compound	space group	measured	theory	remark	energy of formation [eV per atom]
ScYAl4N6	Cm	-	rev-vdW-DF2	-	-1.67
YSc2In3N6	I4mm	-	LDA	doubtful: it includes the strain energy of another functional's geometry	-1.12
ordered Sc$_{0.5}$In$_{0.5}$N	Fd-3m	-	r2SCAN	-	-1.03
W2N	P-31m	W2N (face-centred cubic, Fm-3m): formation enthalpy -17.2 kcal/mol	LDA	doubtful: it includes the strain energy of another functional's geometry	-0.34
ordered Hg$_{0.5}$Zn$_{0.5}$S$_{0.5}$Te$_{0.5}$	R3m	-	revPBE+D3(BJ)	-	-0.31
Hf1 O6 Si2	C2	-	PBEsol	-	-3.03
Ge3 O8 W1	C2	-	PBEsol	-	-1.53
ordered In$_{0.5}$Al$_{0.5}$N	P-6m2	-	PET-OMat-S (machine-learned potential)	-	-0.33